According to r2SCAN molecular dynamics, the recoil ejection of GeH2 from the surface of Si0.5Ge0.5(100)-(2×1), with one H on each dimer atom, then modified (added HCl: 2.4 per nm²) (kick along the outward normal to the group GeH2 as a whole, which has 2 Ge-Ge bonds to the surface and whose Ge lies 3.11 Å below the highest atom, 1.22 nm² cell at 0 K, one trajectory after a recoil of 5.174 eV) has a rise of the GeH2 (at 16.19 fs) of 0.57 Å, a rise of the GeH2 (at 31.59 fs) of 1.03 Å, a rise of the GeH2 (at 53.59 fs) of 1.52 Å, a rise of the GeH2 (at 91.53 fs) of 2.01 Å, a rise of the GeH2 (at 146.98 fs) of 2.51 Å and a rise of the GeH2 (at 196.54 fs) of 3.01 Å.